Calculated properties

Ge (Fd-3m), relaxed [100] tensile loading at a fixed hydrostatic pressure of −2 GPa, stress and strain measured from equilibrium at that pressure
functional: r²SCAN
transverse strain (along [010], at 30% tensile strain): -4.0 %
transverse strain (along [010], at 32.5% tensile strain): -5.0 %

amorphous InGaZnO4, O atom (bonded to 1 Ga and 2 Zn; to 2 Ga and 2 Zn without the defect; 3.96 Å from the defect) at interstitial H (charge -1; as H on metal; nearest metals Zn at 1.7 Å, Zn at 1.8 Å, In at 2.2 Å, Zn at 2.5 Å and In at 3.2 Å)
functional: LAK on r²SCAN geometries
remark: such values missed their lab check; a learned potential made the glass; usually not the lowest form at this charge
quadrupole coupling C_Q of ¹⁷O: -3.32 MHz

WCl4⁺ formation from gas-phase WCl5 (e⁻ + WCl5 → WCl4⁺ + Cl + 2e⁻)
functional: PBE0-D3(BJ)//ωB97X-D3(BJ)
remark: not checked against measurements
thermochemical threshold energy at 0 K: 10.88 eV

(101) face of α-cristobalite (SiO2) bearing 4.9 single silanols (≡Si–OH) per square nanometre, reaction O-SiH2(NEt2)* + NH2 → O-SiH(NEt2)* + NH3 (hydrogen abstraction by a radical; following O-H* + SiH2(NEt2)2 → O-SiH2(NEt2)* + HNEt2; the grafted Si is bonded to one O of the surface), periodic cell with a 1.63 nm² cross section
functional: HSE06-D3(BJ)//r²SCAN+rVV10 with a CCSD(T) cluster correction
remark: not checked against measurements
reaction energy (from the separated reactants to the separated products): -0.66 eV
reaction energy (from the separated reactants to the adsorbed products, before desorption): -1.19 eV
desorption energy of the gaseous product: 0.53 eV

ZrO2 + 6.25 at.% Y (cation basis), orthorhombic Pbca, antipolar, with 1.56% of O sites empty to balance the dopant charge, epitaxially strained to the (111) plane of the polar phase at -1% biaxial strain, in its own lowest-energy orientation, single Zr30Y2O63 SQS
functional: r²SCAN
remark: not checked against measurements
shortest edge of the pseudocubic cell: 5.047 Å
middle edge of the pseudocubic cell: 5.111 Å
longest edge of the pseudocubic cell: 5.263 Å

gas-phase reaction Ge(NEt2)4 + NH3 → Ge(NH2)(NEt2)3 + HNEt2
functional: ωB97M(2)//PBE0-D3(BJ)
remark: not checked against measurements
reaction enthalpy at 298 K: -0.5 kJ/mol

Si(110) with a full top-site H termination (one H per top Si atom) after adsorbing 3.2 HCl per nm², removal of one surface atom as SiCl4(g), lateral cell area of 1.25 nm²
functional: HSE06//r²SCAN+rVV10
remark: not checked against measurements; a rebuilt layer, which a real surface needn't reach; an upper bound
removal energy (at the easiest site found, with any ligands taken from the surface): 2.19 eV

gaseous triisopropylaluminium (Al(iPr)3), Al atom (bonded to 3 C), molecule in vacuo
functional: PBEsol ΔSCF on r²SCAN+rVV10 geometries
remark: its lab check passed, but lacked some of these elements
core-level Al 2p3/2 binding-energy shift (relative to Al bonded to 3 Cl in gaseous AlCl3): -3.76 eV

third transition state in the aqueous cleavage of the Si-O bond of SiF2-O in the ring SiF2O(SiH2O)4 (a cluster model of SiO2) by water (helped by H3PO4), 3 further explicit waters, etchant at 1 mol/L, associative path; at this point: Si-O breaks
functional: B3LYP-D4/C-PCM
Si-O distance (bond to the leaving group): 2.183 Å
magnitude of the imaginary frequency: 108 cm-1

In-Ga-Zn oxide (amorphous, 3:1:1 metal atomic ratio), Zn atom (bonded to 4 O at 1.92 to 2.10 Å), quenched, defect-free, sample ID 1
functional: r²SCAN with semicore states
remark: such values missed their lab check; a learned potential made the glass
quadrupole coupling C_Q of ⁶⁷Zn: 29.2 MHz

CoSi2, open step along [11-2] on the (111) surface, fluorite structure, unreconstructed, terrace ending in a whole Si-Co-Si layer, one layer high, from the vicinal (375) surface with terraces 9.4 Å wide, third lowest-energy edge termination in PBEsol at midway chemical potentials, whose least coordinated atom is Co with 4 neighbours, with 1 fewer Si atom per period than the crystal and its terraces would have, mean over the Si atoms with 7 neighbours within 2.76 Å
functional: PBEsol
outward displacement from the bulk site (normal to the vicinal surface): -0.05 Å
mean change in its bond lengths from the bulk: -1.1 %

the gas-phase dissociative electron attachment e⁻ + BMe2(AsH3) → BMe(AsH3)⁻ + CH3
functional: CCSD(T)//ωB97X-D3(BJ)
remark: not checked against measurements; the neutral has a lower form
thermochemical threshold energy at 0 K: 3.37 eV